First-principles data

compound & space group & case & method & remark & result \\
\hline
Ca6Ge2O & P21/c & - & DFT (r2SCAN) & - & shear modulus 30 GPa; elastic modulus (E) 71 GPa \\
ordered TiIn$_{0.2}$Al$_{0.8}$ & P4/mmm, #123 & - & RPBE & −0.74 eV and −0.37 eV on other faces & H adsorption energy (RPBE) -0.88 eV \\
OsGe$_{32}$Si$_{31}$ & P-43m, #215 & - & DFT (r2SCAN) & - & shear modulus 62 GPa; elastic modulus (E) 150 GPa \\
Ca4ZnO5 & C2/m & - & DFT (r2SCAN) & - & net magnetic moment μ 0.00 μ_B/atom \\
GaZr$_3$O & Cmcm, #63 & (130) slab & DFT-LDA & - & E$_{surf}$ 1.77 J/m^2 \\
Cu$_5$LaSi$_3$ & Pnma, #62 & - & DFT (r2SCAN) & - & ρ 6.78 g/cc; energy above the lowest-energy combination of other phases 83 meV atom⁻¹; E$_{coh}$ per atom 4.47 eV/atom; D(E$_F$) 0.27 per eV per atom \\
ordered Ta$_{0.375}$Nb$_{0.625}$ & P4/mmm, #123 & - & DFT (r2SCAN) & - & volume 18.0 A^3/atom \\
ordered CaHg$_{0.5}$Zn$_{0.5}$S$_2$ & I-42m, #121 & - & hybrid DFT (HSE06) & - & theoretical direct band gap 2.66 eV \\